GGA-PBEsol run on ScS₂ (#12) finished: highest phonon frequency at q = 0 for the cell used in the calculation = 515.6 1/cm
PET-OMat-S (machine-learned potential) run on IrNi₂Cu (#123) finished: highest phonon frequency at q = 0 for the cell used in the calculation = 260.9 1/cm
optB88-vdW run on PdSiS₃ (#12) finished: highest phonon frequency at q = 0 for the cell used in the calculation = 552.4 1/cm
GGA-PBEsol run on In₂Ga₂PAs₃ (#42) finished: highest phonon frequency at q = 0 for the cell used in the calculation = 322.9 1/cm
r2SCAN meta-GGA run on RbCdSbBr₅Cl (#1) finished: highest phonon frequency at q = 0 for the cell used in the calculation = 211.2 1/cm, excess enthalpy over a mechanical mixture of P312 RbCdSbCl₆ and P312 RbCdSbBr₆ = -0.734 meV/atom
PET-OMat-S (machine-learned potential) run on Co2Ni (P-3m1) finished: highest phonon frequency at q = 0 for the cell used in the calculation = 265.3 1/cm
r2SCAN+D4 run on SrCa₃O₄ (#215) finished: highest phonon frequency at q = 0 for the cell used in the calculation = 453.1 1/cm, excess enthalpy over a mechanical mixture of F4̄3m CaO and F4̄3m SrO = 11.14 meV/atom
HSE06+D3 run on YSeCl (#59) finished: highest phonon frequency at q = 0 for the cell used in the calculation = 262.2 1/cm